Simulation summary

[DFT-r2SCAN] CuNb [P4/nmm, tetragonal]: heat of formation = 0.16 eV/atom